Computed values

ordered Mg₀.₂₅Hg₀.₇₅O (#63) by HSE06 => computed direct gap Eg,dir 1.646 eV
NbPt₂ (#71), +4.5% shear strain between [100] and [001] by PET-OMAD-S (machine-learned potential) => lowest q = 0 optical phonon frequency ν_opt (minus sign if imaginary) 101.5 cm⁻¹